Calculated properties

cubic BAs (F-43m), Mn on B's site, in its lowest form at each charge by HSE06 (remark: not checked against measurements) → P_min (q = 0), lowest principal value of the elastic dipole tensor Pij (P > 0 for expansion) 8.4 eV, median of the three elastic dipole tensor eigenvalues for the defect with charge 0 (positive when the crystal tends to expand) 18.9 eV, highest principal component of the elastic dipole tensor, P_max (charge state 0, positive for expansion of the host) 19.1 eV
(10-10) surface of LaCl3, reaction La(OCH3)* + Cl* + CH3OH(g) → La(OCH3)2* + HCl(g) at a top La atom (originally bonded to 8 Cl), in-plane supercell area: 1.96 nm2 by rev-vdW-DF2//r2SCAN+rVV10 (remark: not checked against measurements) → reaction energy of the ligand uptake step 0.41 eV
a-InGaZnO (In:Ga:Zn = 1:3:6), O atom (neighbours Zn at 1.86 Å (which has 3 O), Ga at 1.86 Å (4 O), Zn at 1.95 Å (4 O); 2.97 Å from the defect) at an O vacancy holding one H (charge +1; as H on metal; the missing O was bonded to 4 Zn; nearest metals Zn at 1.8 Å, Zn at 2.1 Å, Zn at 2.7 Å, Zn at 2.8 Å and Ga at 3.5 Å) by r2SCAN ΔSCF (remark: not checked against measurements; a learned potential made the glass; without the cell's charged background, about 0.2 eV higher per unit of positive charge) → core-electron binding energy shift ΔCEBE of O 1s from the O mean in the defect-free film 0.24 eV
reaction CH* → C* + H* on Si-terminated tetragonal WSi2(112) precovered with 4.8 Cl per nm², periodic surface cell of 1.24 square nanometres by optB88-vdW//rev-vdW-DF2 (remark: not checked against measurements) → ΔEr (each adsorbed species calculated separately) 1.23 eV